Task: estimate the PBEsol at r2SCAN's lattice result for a complex of fluorine incorporated on the oxygen sublattice and aluminum incorporated on the silicon sublattice in hafnium orthosilicate (HfSiO4) (I41/amd) (defect charge 0, Cs point symmetry).
Answer: mean distance from Al to 3 O neighbours (for the defect's Al) 1.705 Å and bond length F-Al (at the defect) 1.769 Å

Q: What does r²SCAN give for an As dangling bond (backed by one Al, one Ga and one In) with added Cl near the interface of Al2O3 on As-terminated In0.5Ga0.5As(001) (interface 1 (Al2O3 on the upper As-terminated In0.5Ga0.5As(001) face), 1.1 Å into the In0.5Ga0.5As) (remark: one site in one model; the site was built around H, so may be tight; a lower structure may be missing; the passivant doesn't stay bonded at the defect; the defect moves or rebonds away from this site; not checked against measurements)?
A: The passivation reaction energy (negative if exothermic) exchanging atoms with Cl2 molecules (Fermi level at mid-gap of In0.5Ga0.5As) is -2.21 eV and the passivation reaction energy (negative if exothermic) from HCl, releasing 1/2 H2 (Fermi level at mid-gap of In0.5Ga0.5As) is -1.24 eV.

Q: What does RPBE on rescaled rev-vdW-DF2 geometries give for N(ads) layer on the stepped Ru(10-15) surface (9.9 × 10¹⁴ N atoms/cm²) (remark: the same calculation in rev-vdW-DF2 missed its lab check on pure metals; metastable, as a structure with two adatoms bonded lies lower)?
A: The mean adsorption energy per N atom (N taken from gaseous NH3 minus 3/2 H2, negative if exothermic) is 0.68 eV.

Q: What does r2SCAN ΔSCF on r2SCAN+rVV10 geometries give for a C atom (in C4H10N; bonded to 3 H and C; one of 2 alike) of the adsorbed product of the step SiH2(NEt2)2 → SiH2(NEt2)* + NEt2* on bare, unpassivated (-111) surface of the monoclinic polymorph of HfO2 (θ = 0.76 nm⁻²) (remark: its lab check passed, but had no case like this; the product may have lower forms)?
A: The core-level C 1s binding energy (from the vacuum level of the adsorbate-free surface, calibrated to one measured line) is 289.45 eV.